Relaxed structures from a DFT study of interstitial Ag at the Lomer edge dislocation in Ge (Fd-3m)

They can include metastable forms and reference structures, such as a clean host or a free molecule. Learned potentials proposed many of the starting structures, and made any amorphous part.

The defect in the dipole's cell (AgGe560, net moment 1 μB), relaxed in r2SCAN:
561
Lattice="19.962 -20.1924 -2.0262 19.9653 20.1924 1.9898 0 0 16.0607" pbc="T T T"
Ge 28.564 -6.278 -0.052
Ge 20.058 -18.034 -0.017
Ge 18.177 -16.553 -0.017
Ge 22.162 -16.588 -0.02
Ge 20.491 -12.272 -0.018
Ge 24.507 -12.264 -0.023
Ge 16.581 -12.226 -0.016
Ge 12.659 -12.1 -0.012
Ge 10.648 -10.772 -0.009
Ge 14.661 -10.775 -0.013
Ge 18.555 -10.803 -0.016
Ge 22.5 -10.819 -0.021
Ge 26.576 -10.837 -0.026
Ge 8.654 -6.779 -0.007
Ge 12.644 -6.778 -0.011
Ge 16.516 -6.615 -0.013
Ge 20.387 -6.494 -0.019
Ge 24.423 -6.444 -0.026
Ge 32.692 -6.315 -0.034
Ge 10.648 -5.478 -0.01
Ge 6.792 -5.269 -0.007
Ge 14.505 -5.27 -0.012
Ge 18.347 -5.059 -0.017
Ge 22.322 -5.028 -0.024
Ge 34.854 -4.964 -0.031
Ge 26.384 -4.933 -0.038
Ge 30.645 -4.765 -0.043
Ge 9.401 -1.313 -0.009
Ge 11.89 -1.314 -0.01
Ge 5.648 -0.821 -0.003
Ge 15.639 -0.82 -0.014
Ge 1.623 -0.745 -0.001
Ge 19.66 -0.74 -0.017
Ge 23.685 -0.678 -0.016
Ge 37.518 -0.693 -0.035
Ge 33.419 -0.565 -0.034
Ge 27.763 -0.505 -0.017
Ge 19.695 -19.443 1.99
Ge 22.342 -15.153 1.988
Ge 18.36 -15.136 1.991
Ge 20.397 -13.7 1.989
Ge 24.431 -13.73 1.985
Ge 16.513 -13.596 1.994
Ge 10.649 -9.435 1.998
Ge 14.662 -9.434 1.994
Ge 18.555 -9.408 1.992
Ge 22.5 -9.365 1.985
Ge 26.577 -9.324 1.977
Ge 30.612 -9.318 1.976
Ge 8.638 -8.109 2
Ge 12.659 -8.109 1.996
Ge 16.585 -7.986 1.994
Ge 20.483 -7.923 1.989
Ge 24.499 -7.91 1.983
Ge 28.589 -7.796 1.971
Ge 10.647 -4.177 1.998
Ge 6.876 -3.908 2
Ge 14.419 -3.908 1.996
Ge 18.164 -3.641 1.99
Ge 22.141 -3.596 1.986
Ge 26.251 -3.485 1.979
Ge 34.97 -3.497 1.975
Ge 30.62 -3.222 1.968
Ge 8.876 -2.601 1.998
Ge 12.418 -2.603 1.997
Ge 5.201 -2.22 2.003
Ge 16.091 -2.218 1.992
Ge 20.036 -2.15 1.989
Ge 24.052 -2.101 1.985
Ge 37.166 -2.111 1.972
Ge 28.217 -1.958 1.968
Ge 32.999 -1.972 1.975
Ge 8.28 1.973 2.002
Ge 13.009 1.973 1.996
Ge 4.115 2.115 2.006
Ge 17.172 2.116 1.992
Ge 21.188 2.165 1.991
Ge 25.124 2.241 1.996
Ge 36.071 2.217 1.974
Ge 28.829 2.597 1.979
Ge 32.376 2.575 1.97
Ge 10.644 3.244 2
Ge 6.31 3.5 2.002
Ge 14.977 3.498 1.997
Ge 19.087 3.606 1.993
Ge 23.055 3.662 1.993
Ge 26.825 3.903 1.982
Ge 34.377 3.887 1.974
Ge 30.61 4.161 1.976
Ge 8.625 7.834 2.001
Ge 12.675 7.828 2.001
Ge 16.765 7.908 2.005
Ge 20.757 7.937 1.998
Ge 24.669 7.983 1.988
Ge 28.602 8.095 1.984
Ge 10.651 9.339 2.003
Ge 14.704 9.321 2.013
Ge 18.753 9.377 2
Ge 22.698 9.4 1.989
Ge 26.599 9.42 1.985
Ge 24.748 13.579 1.985
Ge 16.855 13.732 1.998
Ge 20.879 13.698 1.991
Ge 22.915 15.133 1.987
Ge 18.943 15.157 1.991
Ge 20.058 -18.034 3.997
Ge 18.177 -16.553 3.997
Ge 22.161 -16.588 3.994
Ge 20.491 -12.272 3.997
Ge 24.508 -12.259 3.991
Ge 16.581 -12.226 4.003
Ge 12.659 -12.1 4.004
Ge 10.647 -10.773 4.005
Ge 14.66 -10.775 4.002
Ge 18.554 -10.803 4.001
Ge 22.499 -10.817 3.994
Ge 26.576 -10.828 3.99
Ge 8.652 -6.778 4.007
Ge 12.644 -6.778 4.003
Ge 16.517 -6.614 4.001
Ge 20.389 -6.494 3.996
Ge 24.423 -6.445 3.992
Ge 28.559 -6.287 3.989
Ge 32.667 -6.3 3.986
Ge 10.647 -5.478 4.005
Ge 6.789 -5.269 4.007
Ge 14.506 -5.27 4.003
Ge 18.35 -5.059 3.998
Ge 22.327 -5.03 3.995
Ge 34.828 -4.956 3.984
Ge 26.393 -4.943 3.991
Ge 30.611 -4.758 3.987
Ge 9.402 -1.313 4.006
Ge 11.892 -1.315 4.005
Ge 5.645 -0.822 4.011
Ge 15.646 -0.822 4
Ge 1.617 -0.746 4.013
Ge 19.674 -0.744 3.997
Ge 23.709 -0.687 3.994
Ge 37.506 -0.693 3.98
Ge 27.814 -0.55 3.991
Ge 33.4 -0.556 3.983
Ge 7.871 0.556 4.009
Ge 13.419 0.556 4.002
Ge 3.771 0.696 4.013
Ge 17.518 0.697 3.998
Ge 21.555 0.754 3.994
Ge 25.58 0.833 3.993
Ge 35.628 0.821 3.981
Ge 29.356 1.307 3.987
Ge 31.851 1.299 3.987
Ge 10.645 4.78 4.008
Ge 6.441 4.964 4.01
Ge 14.851 4.96 4.004
Ge 18.916 5.035 4.002
Ge 22.882 5.075 3.995
Ge 34.467 5.248 3.985
Ge 26.745 5.263 3.99
Ge 30.614 5.46 3.988
Ge 8.596 6.316 4.009
Ge 12.694 6.312 4.008
Ge 16.829 6.446 4.008
Ge 20.848 6.504 3.997
Ge 24.733 6.608 3.992
Ge 28.616 6.761 3.989
Ge 32.608 6.761 3.986
Ge 14.695 10.846 4.006
Ge 18.758 10.83 4.002
Ge 22.701 10.795 3.994
Ge 26.6 10.762 3.991
Ge 24.676 12.209 3.992
Ge 16.762 12.274 4.005
Ge 20.774 12.273 3.997
Ge 12.686 12.369 4.006
Ge 19.118 16.592 3.999
Ge 23.095 16.551 3.995
Ge 21.22 18.038 3.995
Ge 19.701 -19.443 6.004
Ge 22.341 -15.153 6.001
Ge 18.358 -15.136 6.005
Ge 20.396 -13.7 6.003
Ge 24.431 -13.73 5.998
Ge 16.509 -13.599 6.013
Ge 10.648 -9.436 6.012
Ge 14.661 -9.433 6.009
Ge 18.557 -9.406 6.007
Ge 22.5 -9.365 6.002
Ge 26.577 -9.324 6.002
Ge 30.613 -9.319 5.998
Ge 8.636 -8.11 6.014
Ge 12.658 -8.11 6.01
Ge 16.585 -7.986 6.008
Ge 20.483 -7.922 6.004
Ge 24.498 -7.91 6.002
Ge 28.59 -7.797 6.006
Ge 10.647 -4.177 6.013
Ge 6.876 -3.908 6.014
Ge 14.419 -3.909 6.011
Ge 18.164 -3.641 6.006
Ge 22.141 -3.597 6.004
Ge 26.25 -3.484 6.003
Ge 34.97 -3.497 5.992
Ge 30.621 -3.221 6.008
Ge 8.876 -2.601 6.013
Ge 12.418 -2.603 6.013
Ge 5.201 -2.22 6.018
Ge 16.091 -2.218 6.008
Ge 20.036 -2.151 6.006
Ge 24.05 -2.101 6.004
Ge 37.166 -2.111 5.987
Ge 28.216 -1.958 6.013
Ge 32.999 -1.972 5.992
Ge 8.28 1.972 6.016
Ge 13.009 1.971 6.009
Ge 4.115 2.115 6.02
Ge 17.173 2.115 6.004
Ge 21.19 2.161 5.999
Ge 25.124 2.241 5.989
Ge 36.071 2.217 5.989
Ge 28.829 2.595 5.997
Ge 32.377 2.575 6.003
Ge 10.643 3.242 6.013
Ge 6.31 3.5 6.016
Ge 14.977 3.497 6.009
Ge 19.091 3.6 6.005
Ge 23.056 3.66 5.996
Ge 26.826 3.902 5.997
Ge 34.378 3.887 5.997
Ge 30.61 4.16 5.998
Ge 8.623 7.84 6.014
Ge 12.67 7.837 6.011
Ge 16.755 7.919 6.008
Ge 20.755 7.936 5.995
Ge 24.668 7.983 5.996
Ge 28.602 8.095 5.995
Ge 14.689 9.344 6.01
Ge 10.646 9.353 6.013
Ge 18.75 9.378 6.002
Ge 22.696 9.4 5.998
Ge 26.598 9.42 5.997
Ge 24.744 13.58 5.999
Ge 16.838 13.741 6.009
Ge 20.87 13.7 6.004
Ge 22.909 15.133 6.002
Ge 18.93 15.158 6.005
Ge 20.058 -18.033 8.011
Ge 18.175 -16.552 8.011
Ge 22.161 -16.587 8.008
Ge 20.491 -12.273 8.012
Ge 24.506 -12.264 8.007
Ge 16.583 -12.223 8.017
Ge 12.658 -12.097 8.018
Ge 10.645 -10.772 8.02
Ge 14.66 -10.773 8.017
Ge 18.556 -10.802 8.015
Ge 22.5 -10.819 8.008
Ge 26.576 -10.837 8.005
Ge 8.653 -6.779 8.022
Ge 12.643 -6.779 8.018
Ge 16.516 -6.615 8.016
Ge 20.387 -6.494 8.011
Ge 24.422 -6.444 8.01
Ge 28.564 -6.278 8.029
Ge 32.693 -6.317 8.006
Ge 10.647 -5.479 8.02
Ge 6.791 -5.27 8.022
Ge 14.505 -5.27 8.018
Ge 18.346 -5.059 8.014
Ge 22.322 -5.029 8.014
Ge 34.856 -4.967 7.996
Ge 26.383 -4.933 8.02
Ge 30.646 -4.766 8.017
Ge 9.401 -1.314 8.02
Ge 11.89 -1.315 8.02
Ge 5.648 -0.822 8.025
Ge 15.639 -0.821 8.014
Ge 1.623 -0.745 8.027
Ge 19.661 -0.741 8.012
Ge 23.685 -0.679 8.006
Ge 37.518 -0.694 7.994
Ge 33.419 -0.564 8
Ge 27.761 -0.503 7.997
Ge 7.872 0.556 8.023
Ge 13.415 0.557 8.017
Ge 3.774 0.697 8.027
Ge 17.51 0.7 8.012
Ge 21.538 0.76 8.009
Ge 35.636 0.818 7.996
Ge 25.538 0.863 8.001
Ge 29.346 1.314 8.013
Ge 31.847 1.28 8.013
Ge 10.644 4.78 8.018
Ge 6.441 4.964 8.023
Ge 14.847 4.961 8.013
Ge 18.911 5.036 8.006
Ge 22.861 5.098 7.986
Ge 34.461 5.243 8.008
Ge 26.74 5.271 8
Ge 30.609 5.463 8.005
Ge 8.595 6.316 8.02
Ge 12.693 6.313 8.015
Ge 16.827 6.446 8.008
Ge 20.834 6.518 7.998
Ge 24.728 6.613 8.001
Ge 28.613 6.766 8.003
Ge 32.605 6.762 8.002
Ge 14.696 10.845 8.016
Ge 18.762 10.823 8.01
Ge 22.701 10.793 8.006
Ge 26.599 10.76 8.004
Ge 24.675 12.208 8.005
Ge 16.765 12.269 8.012
Ge 20.774 12.271 8.009
Ge 12.686 12.369 8.018
Ge 19.118 16.592 8.013
Ge 23.095 16.55 8.01
Ge 21.22 18.038 8.01
Ge 19.708 -19.441 10.02
Ge 22.34 -15.154 10.017
Ge 18.357 -15.136 10.021
Ge 20.396 -13.7 10.019
Ge 24.43 -13.733 10.014
Ge 16.511 -13.596 10.024
Ge 10.648 -9.436 10.028
Ge 14.662 -9.433 10.024
Ge 18.557 -9.406 10.022
Ge 22.501 -9.368 10.016
Ge 26.581 -9.333 10.014
Ge 30.628 -9.34 10.008
Ge 8.637 -8.11 10.03
Ge 12.659 -8.109 10.026
Ge 16.585 -7.986 10.024
Ge 20.485 -7.923 10.019
Ge 24.503 -7.916 10.014
Ge 28.602 -7.82 10.018
Ge 10.646 -4.178 10.028
Ge 6.881 -3.91 10.029
Ge 14.411 -3.91 10.026
Ge 18.142 -3.642 10.021
Ge 22.091 -3.595 10.021
Ge 26.126 -3.478 10.027
Ge 35.085 -3.525 10.007
Ge 8.877 -2.602 10.028
Ge 12.414 -2.602 10.028
Ge 5.212 -2.219 10.033
Ge 16.076 -2.217 10.024
Ge 20.002 -2.144 10.023
Ge 23.974 -2.089 10.022
Ge 37.228 -2.116 10.004
Ge 33.157 -2.007 10.011
Ge 8.279 1.973 10.031
Ge 13.003 1.974 10.023
Ge 4.115 2.116 10.035
Ge 17.16 2.12 10.018
Ge 21.169 2.173 10.013
Ge 36.069 2.218 10.003
Ge 25.051 2.313 9.965
Ge 28.812 2.61 10.014
Ge 32.353 2.561 10.029
Ge 10.641 3.245 10.027
Ge 6.309 3.5 10.03
Ge 14.97 3.501 10.022
Ge 19.073 3.61 10.018
Ge 23.006 3.708 9.992
Ge 26.807 3.916 10.008
Ge 34.362 3.875 10.018
Ge 30.601 4.163 10.015
Ge 8.625 7.833 10.028
Ge 12.675 7.827 10.023
Ge 16.766 7.905 10.013
Ge 20.76 7.93 10.013
Ge 24.667 7.981 10.011
Ge 28.598 8.097 10.011
Ge 10.651 9.339 10.024
Ge 14.705 9.319 10.008
Ge 18.756 9.372 10.016
Ge 22.696 9.4 10.013
Ge 26.595 9.421 10.012
Ge 24.748 13.577 10.013
Ge 16.857 13.729 10.019
Ge 20.879 13.696 10.018
Ge 22.915 15.132 10.017
Ge 18.944 15.156 10.02
Ge 30.965 -3.357 10.086
Ge 27.887 -1.788 10.092
Ge 20.058 -18.033 12.028
Ge 18.175 -16.552 12.029
Ge 22.161 -16.588 12.025
Ge 20.491 -12.273 12.027
Ge 24.506 -12.266 12.022
Ge 16.583 -12.223 12.031
Ge 12.658 -12.097 12.034
Ge 10.646 -10.771 12.036
Ge 14.661 -10.773 12.032
Ge 18.556 -10.801 12.03
Ge 22.501 -10.82 12.024
Ge 26.576 -10.84 12.02
Ge 8.657 -6.78 12.038
Ge 12.645 -6.779 12.034
Ge 16.517 -6.615 12.032
Ge 20.39 -6.496 12.027
Ge 24.435 -6.452 12.022
Ge 32.838 -6.48 12.015
Ge 28.625 -6.294 12.019
Ge 10.65 -5.479 12.036
Ge 6.797 -5.27 12.038
Ge 14.506 -5.27 12.034
Ge 18.347 -5.058 12.029
Ge 22.326 -5.03 12.026
Ge 30.867 -4.982 12.018
Ge 34.904 -4.989 12.013
Ge 26.401 -4.941 12.022
Ag 29.598 -2.275 12.014
Ge 9.398 -1.315 12.036
Ge 11.886 -1.314 12.035
Ge 5.651 -0.821 12.041
Ge 15.625 -0.819 12.03
Ge 1.629 -0.744 12.043
Ge 19.627 -0.734 12.028
Ge 23.624 -0.66 12.026
Ge 37.53 -0.691 12.01
Ge 33.445 -0.565 12.013
Ge 27.424 -0.321 12.023
Ge 7.873 0.557 12.039
Ge 13.407 0.559 12.032
Ge 3.777 0.697 12.043
Ge 17.489 0.706 12.028
Ge 21.496 0.77 12.026
Ge 35.647 0.823 12.011
Ge 25.333 1.032 12.024
Ge 31.803 1.233 12.017
Ge 29.265 1.288 12.018
Ge 10.645 4.779 12.036
Ge 6.441 4.963 12.039
Ge 14.847 4.96 12.031
Ge 18.908 5.04 12.027
Ge 22.867 5.09 12.024
Ge 34.463 5.25 12.016
Ge 26.733 5.271 12.02
Ge 30.606 5.47 12.017
Ge 8.597 6.314 12.037
Ge 12.695 6.311 12.032
Ge 16.822 6.452 12.029
Ge 20.838 6.514 12.026
Ge 24.724 6.617 12.021
Ge 28.607 6.767 12.019
Ge 32.604 6.766 12.016
Ge 14.731 10.802 12.011
Ge 18.773 10.817 12.025
Ge 22.707 10.79 12.022
Ge 26.6 10.759 12.02
Ge 24.679 12.208 12.021
Ge 12.735 12.3 12.002
Ge 16.779 12.26 12.025
Ge 20.782 12.269 12.024
Ge 23.114 16.548 12.025
Ge 19.163 16.585 12.029
Ge 21.246 18.038 12.025
Ge 30.963 -3.356 13.949
Ge 27.896 -1.792 13.949
Ge 19.701 -19.443 14.036
Ge 22.341 -15.154 14.033
Ge 18.358 -15.135 14.036
Ge 20.396 -13.7 14.034
Ge 24.43 -13.733 14.03
Ge 16.509 -13.599 14.035
Ge 10.649 -9.436 14.044
Ge 14.662 -9.433 14.04
Ge 18.557 -9.406 14.038
Ge 22.502 -9.368 14.032
Ge 26.581 -9.333 14.026
Ge 30.628 -9.34 14.027
Ge 8.638 -8.11 14.046
Ge 12.659 -8.109 14.042
Ge 16.586 -7.986 14.04
Ge 20.485 -7.923 14.035
Ge 24.503 -7.916 14.031
Ge 28.603 -7.82 14.019
Ge 10.646 -4.178 14.043
Ge 6.881 -3.909 14.046
Ge 14.412 -3.909 14.041
Ge 18.143 -3.642 14.036
Ge 22.092 -3.594 14.029
Ge 26.13 -3.477 14.015
Ge 35.085 -3.523 14.019
Ge 8.877 -2.601 14.044
Ge 12.414 -2.602 14.043
Ge 5.212 -2.219 14.049
Ge 16.077 -2.216 14.038
Ge 20.002 -2.144 14.032
Ge 23.975 -2.087 14.029
Ge 37.228 -2.116 14.015
Ge 33.157 -2.007 14.014
Ge 8.28 1.973 14.047
Ge 13.003 1.974 14.041
Ge 17.159 2.12 14.038
Ge 21.168 2.175 14.039
Ge 36.069 2.218 14.02
Ge 28.811 2.609 14.022
Ge 32.353 2.561 14.005
Ge 10.642 3.244 14.045
Ge 6.31 3.5 14.047
Ge 14.969 3.501 14.042
Ge 19.071 3.611 14.039
Ge 26.807 3.916 14.031
Ge 34.362 3.875 14.014
Ge 30.6 4.163 14.02
Ge 8.626 7.832 14.045
Ge 12.678 7.824 14.043
Ge 16.762 7.913 14.04
Ge 20.76 7.931 14.036
Ge 24.666 7.982 14.032
Ge 28.598 8.097 14.028
Ge 10.656 9.334 14.044
Ge 14.699 9.33 14.042
Ge 18.756 9.375 14.038
Ge 22.696 9.401 14.032
Ge 26.595 9.421 14.03
Ge 24.756 13.576 14.029
Ge 16.894 13.714 14.039
Ge 20.896 13.691 14.035
Ge 22.926 15.132 14.033
Ge 18.967 15.152 14.036
Ge 4.115 2.116 14.051
Ge 25.05 2.314 14.081
Ge 23.005 3.71 14.058
Ge 13.415 0.558 16.049
Ge 17.509 0.702 16.044
Ge 21.537 0.763 16.042
Ge 35.636 0.819 16.027
Ge 25.538 0.863 16.045
Ge 29.346 1.314 16.024
Ge 31.846 1.28 16.021
Ge 18.908 5.041 16.048
Ge 34.461 5.244 16.022
Ge 26.739 5.272 16.04
Ge 30.609 5.463 16.03
Ge 24.727 6.615 16.041
Ge 28.612 6.766 16.036
Ge 32.605 6.763 16.03
Ge 18.773 10.818 16.05
Ge 22.707 10.791 16.042
Ge 26.601 10.76 16.038
Ge 24.679 12.208 16.038
Ge 20.782 12.27 16.044
Ge 23.114 16.549 16.041
Ge 19.164 16.586 16.043
Ge 21.246 18.039 16.041
Ge 7.872 0.557 16.055
Ge 3.774 0.697 16.059
Ge 10.645 4.78 16.053
Ge 6.441 4.963 16.055
Ge 14.848 4.96 16.05
Ge 22.86 5.1 16.063
Ge 8.597 6.315 16.054
Ge 12.695 6.311 16.053
Ge 16.823 6.452 16.051
Ge 20.833 6.52 16.055
Ge 14.73 10.804 16.071
Ge 12.733 12.302 16.083
Ge 16.779 12.261 16.053
